DFT results

[LAK] almandine (Fe3Al2Si3O12): formation enthalpy = -2.58 eV per atom [measured: formation enthalpy -5264.7 kJ/mol (almandine, 298 K)]